Calculated properties

CaHf₃Pt₃CuSn₃Sb (R3m), (101̄4) surface / r²SCAN (remark: may be polar) / E_surf: 1.60 J m-2
LiZrIrSn (F4̄3m) / r2SCANh / V/N: 16.7 A^3/atom
MnFe₃Ga (P2₁/m), (100) surface / r²SCAN / E_surf: 1.90 J m-2
Sn5O8 (P42/m) / r²SCAN / V/N: 14.4 A^3/atom
NaSn₂As₂ (R3̄m) / optB86b-vdW / net magnetic moment μ: 0.00 μB/atom
LaYO₂(O₂) (Cm) / r²SCAN / net magnetic moment μ: 0.00 μB/atom
Ba₅Ta₄O₁₅ (P3̄m1) / r²SCAN / net magnetic moment μ: 0.00 μB/atom
Be2Ga2O5 (Ima2) / GGA-PBEsol / bulk modulus K: 182 GPa
CsHg3Cd3GeAs3Se12 (R3) / r2SCAN+rVV10 / density: 5.83 g/cm³ / energy above the lowest-energy combination of other phases: 14 meV/atom / cohesive energy of the solid: 2.74 eV/atom
Zr3NbN4 (Pm-3m) / r²SCAN / E_f: -1.72 eV/atom
LiPd₂Be₁₅ (P6̄m2) / r²SCAN / E_f: -0.18 eV/atom
LaMn₂NTe₂ (Imm2) / r²SCAN / G: 24 GPa / Young modulus: 63 GPa